rev-vdW-DF2 run on Si(100)-(2×1), with one H on each dimer atom, band of the bend of SiH bonded to three Si (2 modes per cell) at the reacting site before the step Si-H* + HfCl4 → Si-HfCl3* + HCl, 1.2 nm² cell finished: harmonic wavenumber (intensity-weighted mean) = 592 cm-1